DFT results

| compound | space group | functional | result |
|---|---|---|---|
| Zn$_{2}$CaSb$_{2}$ | P$\bar{3}$m1 | r2SCAN+rVV10 | formation energy -0.55 eV per atom |
| CH$_{3}$I | Pnma | r2SCAN+rVV10 | average volume per atom 15.3 Å^3/atom |